Calculated properties

* bare TiN(100), surface Ti atom (bonded to 5 N, and to I of the adsorbate; 0.1 Å below the adsorbate-free surface's top heavy atom; one of 3 alike) beside reacted SiI4 (split into I3Si (on Ti) and I (on Ti)), coverage 0.86 per nm²: r2SCAN+rVV10 (remark: other products may be lower) min. Ti-N bond distance 2.06 Å, max. Ti-N bond distance 2.13 Å, length of the Ti-I bond to the adsorbed species 3.02 Å